First-principles data

Calculations on tetragonal Sr₂ScSbO₆ (I4/m) (+1.6% biaxial strain in the (110) plane, other dimensions held) with PBEsol yield a lowest optical phonon frequency at Γ (imaginary shown as negative) of -56.28 cm^-1, a mean high-frequency relative permittivity of 4.315 and a directionally averaged long-wavelength refractive index of 2.077.
Calculations on trigonal MgYAlSn₂ (P3m1) (on the lattice of MgYAlGe2) with PBEsol yield a lowest optical phonon frequency at Γ (imaginary shown as negative) of 103.9 cm^-1.